crystal & space group & system & functional & remark & energy relative to the Pm order [meV/atom] \\
\hline
ordered Ga₀.₇₅Al₀.₂₅As & P1, No. 1 & Cm site ordering, fraction of unlike pairs = 42% & PBE+D3(BJ) & doubtful: it includes the strain energy of another functional's geometry & -0.027 \\
GaAlNAs & Pmc2₁, No. 26 & - & TPSS & doubtful: it includes the strain energy of another functional's geometry & -14.86 \\
CdMgHg2STe3 & Pmm2 & - & PBE & - & -26.88 \\
In₂GaAlSb₄ & Pmm2, No. 25 & - & PBE+D3 & doubtful: it includes the strain energy of another functional's geometry & 3.597 \\
ordered Ga₀.₅Al₀.₅N & R3m, No. 160 & R3m site ordering, fraction of unlike pairs = 50% & PBE & - & 0.953 \\
ordered PbS₀.₃₇₅Se₀.₆₂₅ & P2/m, No. 10 & - & r²SCAN & - & -1.833 \\
AlInGa2P3As & Imm2 & - & PET-OMat-S (machine-learned potential) & - & -0.621 \\
TaSbO₅ & P1, No. 1 & P1 site ordering, fraction of unlike pairs = 33% & MACE-MPA-0 (machine-learned potential) & doubtful & -20.50 \\
Bi2Sb2Se3STe2 & R3m & - & PBEsol+D3(BJ) & doubtful: it includes the strain energy of another functional's geometry & -0.683 \\
ordered PtS₀.₅Se₁.₅ & P1̄, No. 2 & - & r²SCAN+rVV10 & doubtful: it includes the strain energy of another functional's geometry & -1.037 \\
ordered Mg₀.₂₅Zn₀.₇₅O & Cm, No. 8 & Cm site ordering, fraction of unlike pairs = 46% & RPBE & doubtful: it includes the strain energy of another functional's geometry & -0.240 \\
ordered CdS₀.₅Se₀.₅ & Pmc2₁, No. 26 & Pmc21 site ordering, fraction of unlike pairs = 25% & PBEsol & doubtful: it includes the strain energy of another functional's geometry & 1.386 \\
ordered MgS₀.₂₅Se₀.₇₅ & Cm, No. 8 & Cm site ordering, fraction of unlike pairs = 46% & PBEsol & - & -0.228 \\
HfWO5 & C2/m & Cm order with 86% unlike pairs & PBE & doubtful: it includes the strain energy of another functional's geometry & -79.21 \\
BiSb3Te6 & C2/m & - & PBE+D3 & doubtful: it includes the strain energy of another functional's geometry & -0.308 \\
ordered Sn₀.₂₅Ge₀.₇₅C & C2/m, No. 12 & - & PET-OMAD-S (machine-learned potential) & - & -9.542 \\
MgCdZn₂O₄ & Ima2, No. 46 & - & TPSS & doubtful: it includes the strain energy of another functional's geometry & -0.375 \\
ordered PbSe₀.₅Te₀.₅ & P2/m, No. 10 & P2/m ordering & r²SCAN & - & 2.079 \\
In2Al2As2SbP & P1 & P1 order with 56% unlike pairs & PBEsol & doubtful: it includes the strain energy of another functional's geometry & -1.323 \\
TaNbC & P2₁/m, No. 11 & - & WC & doubtful: it includes the strain energy of another functional's geometry & 1.475 \\
Zr2NbCN2 & Cm & Cm order with 56% unlike pairs & LDA & doubtful: it includes the strain energy of another functional's geometry & -5.899 \\
ScInGaAlN₄ & P1, No. 1 & P1 site ordering, fraction of unlike pairs = 56% & PET-OMAD-S (machine-learned potential) & - & -1.330 \\
ordered GeSe₀.₇₅S₀.₂₅ & P1̄, No. 2 & - & r²SCAN & doubtful: it includes the strain energy of another functional's geometry & -0.692 \\
W₂NbCN₂ & Cm, No. 8 & Cm site ordering, fraction of unlike pairs = 67% & TPSS & doubtful: it includes the strain energy of another functional's geometry & 11.28 \\
ordered Al₀.₅Ga₀.₅As & Pmn2₁, No. 31 & - & HSE06 & doubtful: it includes the strain energy of another functional's geometry & 0.071 \\
Bi₃SbTe₆ & C2/m, No. 12 & - & PBEsol+D3 & doubtful: it includes the strain energy of another functional's geometry & -0.344 \\
ordered Hf₀.₂₅Ti₀.₇₅Si & Pmc2₁, No. 26 & - & RPBE & doubtful: it includes the strain energy of another functional's geometry & 6.522 \\
TaNbO5 & P1 & P1 order with 67% unlike pairs & PBE & doubtful: the cells may differ in a second way, such as a distortion that only some of them made, so their differences needn't come from the stated change & -9.329 \\
CaPbZrTiO₆ & Aem2, No. 39 & - & PBEsol & - & 0.442 \\
ordered InSe₀.₅S₀.₅ & Amm2, No. 38 & - & rev-vdW-DF2 & - & 3.035 \\
ordered SnS₀.₂₅Se₀.₇₅ & Cc, No. 9 & - & LDA & doubtful: it includes the strain energy of another functional's geometry & -1.102 \\
MgZnO2 & Pmm2 & Pmm2 order & r²SCAN & - & 3.729 \\